Computed values

ωB97M-V//r²SCAN+rVV10 predicts that trichloro(cyclopentadienyl)hafnium adsorbed on a full inhibitor layer of acetic acid (bound by AcOH + NH2* → C2H3O2* + NH3; 4.3 per nm²) on amorphous Si3N4 with 4.3 NH2 and 4.3 NH per nm² (1.16 nm² cell) (remark: not checked against measurements; one patch of a glass that a learned potential made; the slab has a lower form) has a molecular E$_{ads}$, negative for exothermic adsorption of -1.27 eV. ωB97M-V/SMD//B3LYP-D4 with 12 explicit outer waters gives aqueous C2H8O7P2 (singlet, closed by a hydrogen bond from an acidic OH to another of its oxygens, protonated at alcohol O and phosphoryl O ×4; ligand, in any protonation state: 1-hydroxyethane-1,1-diphosphonate) an avg. total IAO charge on outer H₂O of 0.26 e.